DFT results

Compound & Symmetry & System & Functional & Remark & Total spin moment m$_s$ of the cell [Bohr magnetons] & max. atomic spin moment m$_s$ [Bohr magnetons] \\
\hline
La$_2$TeH$_4$ & R$\bar{3}$m, rhombohedral & P-on-Te substitution, 14.3% P & LDA & doubtful & 0.333 & 0.212 \\
KTaO$_3$ (potassium tantalate) & C2/m, monoclinic & Zr-on-Ta substitution, 1 in 6 & optB88-vdW & - & 1 & 0.480 \\
LiIO$_3$ (lithium iodate) & P3, trigonal & neutral I-site vacancy, 30-atom cell & mBJ & - & 1 & 0.133 \\
ordered W$_{0.5}$Mo$_{0.5}$S$_{1.5}$Se$_{0.5}$ & P$\bar{1}$, triclinic & Sb-on-Mo substitution, 1 in 4 & r²SCAN+D3(BJ) & doubtful & 0.125 & 0.071 \\